Calculations on the first-order saddle point on the gas-phase protolysis pathway from SiH2I2 + HN(CH3)2 to SiHI2N(CH3)2 + H2 (singlet path) with ωB97X-D3(BJ) yield a H–H bond-forming distance of 1.07 Å and a Mayer BO (H-H, forming) of 0.45.